First-principles data

CdW electrode on amorphous zirconia by r²SCAN (remark: a learned potential made the glass) => Φm of the separated electrode 3.920 eV, unrelaxed work of adhesion 0.808 J m-2
WNi4 on N-terminated diamond(111) by r²SCAN => interface energy E_int 5.53 J m-2
amorphous ScO1.09N0.27/silicon by r2SCAN with hybrid band edges (remark: a learned potential made the glass; this method failed its lab check) => ΔEc (insulator relative to the semiconductor) 1.102 eV, ΔEv (barrier for holes) 2.039 eV
P-3m1 calcium hydroxide (0001) on a Fm-3m cobalt disilicide (111) substrate by r2SCAN+rVV10 (remark: this method missed its lab check) => out-of-plane ε∞ of the film 2.49
CoGa/β-Ga2O3(001) Schottky contact by r²SCAN => interface energy E_int 0.97 J m-2
1L WSi2N4/palladium(100) interface by r2SCAN+rVV10 => rigid work of separation 0.691 J m-2, vertical separation dz at the interface 2.538 angstrom, contact work function 5.148 eV, vacuum level with the sheet relative to that without it -1.192 eV
hafnium/indium arsenide (001) Schottky contact by r²SCAN => interface energy E_int -0.60 J m-2
Pt impurity at the Ti site of the TiN(001)/Si(001) heterointerface, 1.35×10¹⁴ atoms/cm² by r²SCAN (remark: the contact is strongly strained; an idealized interface; this method failed its lab check) => energy difference between the Ti-substitutional interface site and the main interface site (former minus latter) 0.06 eV, ΔE vs. main interface site (Ti site, TiN atomic layer 1) 0.00 eV, energy difference ΔE (Ti site in the bulk-like region of TiN minus main interfacial site) 4.39 eV
Ru2P on Si(111) by r²SCAN => interface energy E_int -0.08 J m-2
CaTi electrode on amorphous zirconia by r2SCAN with HSE06 band edges (remark: a learned potential made the glass; doubtful) => p-SBH 4.346 eV
tantalum hemicarbide/silicon(110) Schottky contact by r²SCAN => interface energy E_int 1.03 J m-2
titanium monotelluride/gallium nitride (10-10) Schottky contact by r²SCAN => interface energy E_int -1.16 J m-2
Hf(0001) on CaF2(110) (fluorite structure) by r2SCAN+rVV10 => film–substrate separation 2.32 angstrom
niobium-germanium/O-terminated diamond(001) Schottky contact by r²SCAN => interface energy E_int -4.00 J m-2
I4/mmm ZrH2(112) on P2/c InTaO4(010) by r2SCAN+rVV10 with HSE06 band edges (remark: this method failed a lab check: a barrier's change between two metals on one substrate) => n-SBH 1.53 eV, p-SBH 3.83 eV
AlAsSb (Sb fraction 0.375)/InAlAs (In fraction 0.5) heterojunction grown on In0.5Al0.5As(001) by HSE06 + SOC => conduction band offset Ec(second layer) − Ec(first layer) -0.303 eV, valence band offset Ev(first layer) − Ev(second layer) 0.215 eV, calculated band gap of the first layer 1.533 eV, calculated band gap of the second layer 1.444 eV